Compound, System, Functional, Remark, Result
"TiN(111) terminated by a full O overlayer where the next N plane would sit, with one H per three O", "reaction O-H* + Hf(NMe2)4 → O-Hf(NMe2)3* + HNMe2 (Hf(NMe2)4 = tetrakis(dimethylamido)hafnium) at a full inhibitor layer of trimethoxy(propyl)silane (bound by Si(nPr)(OMe)3 + H* → SiC5H13O2* + CH4O; 1.8 per nm²), less one molecule per cell,, lateral cell area 1.62 nm², under 10 Pa of gas", transition-state theory on optB88-vdW//r2SCAN+rVV10, not checked against measurements; an upper limit; other bonds change too; with estimated vibrations, "log10 of the net rate per site in s⁻¹ at 150 °C, ignoring competing reactions 4.1; log10 of the net rate per site in s⁻¹ at 250 °C, ignoring competing reactions 4.1; log10 of the net rate per site in s⁻¹ at 350 °C, ignoring competing reactions 4.0"
reaction Cu(acac)2* → Cu(acac)* + acac* on Al-terminated θ-CuAl2(001) precovered with 1.6 acac per nm², "1.83 nm² cell, acac: acetylacetonate", optB88-vdW//rev-vdW-DF2, "the same calculation in rev-vdW-DF2 missed its lab check on clean surfaces' barriers; the surface itself rearranges; the layer rearranges into a higher form than its reference, and a lower one may exist; it may split as it lands; the barrier may be far too high, as the path may not begin at the reactant's lowest pose; the saddle has no imaginary mode on a rigid slab", activation energy (Ea) relative to the adsorbed reactant state 0.73 eV
4H-silicon carbide, "phosphorus dopant on a carbon site, 4H polytype, charge +1, C3v symmetry, atom: the defect's P, with 4 Si as neighbours", RPBE at r2SCAN's lattice, -, Einstein wavenumber ν̃_E in the stiffest direction with the remaining atoms held fixed 477 cm-1
amorphous In-Ga-Zn-O (In:Ga:Zn = 2:1:1), "In atom (neighbours O at 2.08, 2.10, 2.20, 2.20, 2.22 and 2.35 Å; nearest metal Ga at 3.05 Å; 2.58 Å from the defect) at interstitial H (charge +1; as a hydroxyl; nearest metals Zn at 2.3 Å, In at 2.6 Å, In at 2.7 Å, In at 2.9 Å and In at 2.9 Å)", HSE06 ΔSCF on r2SCAN geometries, "not checked against measurements; a learned potential made the glass; without the cell's charged background, about 0.2 eV higher per unit of positive charge", "EB(In 3d) − ⟨EB(In 3d, defect-free film)⟩ 0.05 eV"